PBEsol on r2SCAN+rVV10 geometries run on wurtzite-structured Zn₀.₆₇Mg₀.₃₃O(0001) thin film with rhenium (0001) top and bottom electrodes shorted together, 8 cation monolayers, zigzag-chain minority-cation order, hcp Re epitaxially strained to the film, single-domain state (remark: not checked against measurements; an interface reacted; a band edge is near the Fermi level in r2SCAN+rVV10, so carriers may spill into the film) finished: electric field across the film thickness (negative when opposing the polarisation) = 4.4 MV/cm
HSE06 run on hexagonal gallium nitride, (Vac_Ga–Fe_Ga) defect complex, minimum-energy configuration at every charge state (remark: the spin is unsure; not checked against measurements) finished: thermodynamic transition level ε(+1/0) relative to the valence band maximum at a hydrostatic volumetric strain of -1.5% = 0.654 eV, thermodynamic transition level ε(+1/0) relative to the valence band maximum at a hydrostatic volumetric strain of +1.5% = 0.773 eV, Fermi level above EV at which the stable charge state changes between +1 and 0, with +2% biaxial strain in the (001) plane = 0.730 eV, thermodynamic transition level (+1/0) relative to the valence band maximum, uniaxial stress along [100] giving -1% strain, energetically preferred orientation = 0.655 eV, thermodynamic transition level (+1/0) relative to the valence band maximum, uniaxial stress along [100] giving +1% strain, energetically preferred orientation = 0.710 eV
r2SCAN+rVV10 with HSE06 band edges run on orthorhombic antimony trisulfide, Pᵢ, atoms exchanged with reservoirs of the pure elements (remark: a lower state may be missing; not checked against measurements) finished: formation energy for EF in the middle of the band gap = 1.07 eV, equilibrium charge state for a mid-gap Fermi level = 3 e
LAK on r2SCAN geometries run on amorphous Ga-Zn oxide (Ga:Zn = 1:2), H atom (neighbours Ga at 1.60 Å (which has 3 O); nearest O at 2.73 and 2.73 Å) at an O vacancy holding one H (charge 0; as H on metal; the missing O was bonded to 3 Ga; nearest metals Ga at 1.7 Å, Ga at 1.9 Å, Ga at 2.3 Å, Zn at 3.4 Å and Zn at 3.7 Å) (remark: not checked against measurements; a learned potential made the glass; it may ionize in a larger cell; this form is never the stable one in HSE06) finished: ¹H a_iso = 89 MHz, principal value of A(¹H) with the smallest magnitude = 83.0 MHz, A_mid(¹H) (hyperfine principal value of intermediate magnitude) = 85.0 MHz, largest-magnitude eigenvalue of the ¹H hyperfine matrix = 100 MHz